Calculated properties

When H at an interstitial site ($\mathrm{H_{i}}$) in α-quartz SiO$_{2}$ (total spin moment of 1 μB in the 0 charge state and 0 μB in the -1 charge state) is calculated with DD-r²SCAN + one-dimensional multiphonon theory with HSE06 coupling (remark: one charge is never the lowest (negative U); near or past the s-wave limit, so it only shows fast capture; depends on where the coupling is taken; such values missed their lab check badly, and real capture can be far faster), the direct multiphonon-emission cross section for conduction-band electron capture at 300 K, q = 0 is 8.8e-17 cm².

We ran HSE06 on r²SCAN geometries on an In atom (bonded to 6 O at 2.13 to 2.33 Å) in non-crystalline InGaZnO$_{4}$ formed by cooling at 3 kelvin per picosecond (defect-free, melt-quenched sample 8) (remark: such values missed their lab check, which had only other elements; a learned potential made the glass) and found that its C_Q (e²qQ/h) of ¹¹⁵In is -153 MHz.